Calculated properties

| compound | space group | case | functional | remark | surface energy [J/m2] |
|---|---|---|---|---|---|
| Mg4Co | C2/c | (001) surface, 3.9 Å film | EAM (force field) | - | 0.6 |
| Ca3 N3 V1 | Cmcm, orthorhombic | (001) facet, 7.5 Å thick layer | HISS | doubtful: it includes the strain energy of another functional's geometry | 1.0 |
| Nb5 Se4 | I4/m, tetragonal | (101) facet, 12.9 Å thick layer | DFT (r2SCAN) | - | 1.3 |
| ordered Sn0.5Ge0.5Te | Cm, monoclinic | (010) facet, 10.7 Å thick layer | optB86b-vdW | doubtful: it includes the strain energy of another functional's geometry | 0.5 |